tetragonal CaFCl [P4/nmm, No. 129], neutral Cl vacancy, +0.75% biaxial (001) strain, 24-atom supercell, elemental reference states by r2SCAN (remark: doubtful: it includes the strain energy of another functional's geometry) => formation energy 4.74 eV
monoclinic Pt₈GeSi₃ [C2/m, No. 12], neutral Ge on the Si site (site 2 of 2), 24-atom simulation cell, with respect to the elemental phases by r2SCAN => formation energy 1.00 eV
In3GaN4 [R3m], neutral In interstitial, 32-atom cell, from the pure elements by r²SCAN+D3(BJ) => formation energy 6.09 eV
rhombohedral MnBi₂Te₄ [R3̄m, No. 166], neutral Mn vacancy, 28-atom simulation cell, with respect to the elemental phases by PBE+D3(BJ) => formation energy 0.67 eV